First-principles data

Crystal & Case & Method & Remark & CTL (0/-1) relative to the o-Hf$_{0.5}$Zr$_{0.5}$O$_{2}$ VBM [eV] & CTL (-1/-2) relative to the o-Hf$_{0.5}$Zr$_{0.5}$O$_{2}$ VBM [eV] \\
\hline
O-vacancy defect near the Hf$_{0.5}$Zr$_{0.5}$O$_{2}$(100) (orthorhombic)/SiO$_{2}$ (amorphous) interface & site 4.5 Å inside orthorhombic Hf$_{0.5}$Zr$_{0.5}$O$_{2}$, counted from interface 2, coordinated to 1 Hf and 2 Zr & HISS & one site in one model; a metastable level in HSE06; the same calculation in HSE06 missed its lab check & 5.85 & 5.93 \\